Computed values

Task: estimate the PBE result for Mn3Pt (P6_3/mmc).
Answer: density of states at the Fermi level 0.456 states/eV per atom

Q: What does r2SCAN give for NiCr2Te4 (C2/m)?
A: The density of states at the Fermi level is 0.464 states/eV per atom, the spin polarisation near the Fermi level is -20.90 % and the largest spin moment on one atom is 3.180 μB.

Task: estimate the PBEsol result for AgSe (C2/c).
Answer: density of states at the Fermi level 0.422 states/eV per atom and mean Fermi velocity 6.325 10⁵ m/s

Q: What does PBEsol give for a (111) thin film of Co (about 10 Å thick, with Pd for the outermost Co)?
A: The density of states at the Fermi level is 1.030 states/eV per atom, the spin polarisation near the Fermi level is -64.28 % and the largest spin moment on one atom is 1.763 μB.